DFT results

Compound & Space group & Theory & Remark & Result \\
\hline
YCuSe$_2$ & R$\bar{3}$m, No. 166 & HSE06 & without LO-TO splitting & highest zone-center phonon 308 cm-1 \\
Sc$_2$ZrNbGe$_2$ & P$\bar{4}$m2, No. 115 & MACE-MPA-0 (machine-learned potential) & - & volume 19.8 Å³/atom \\